ordered Hf0.75Zr0.25Se2 (P-3m1, #164)
functional: LDA
energy of mixing from HfSe2 and ZrSe2 in the P-3m1 structure: -0.010 meV/atom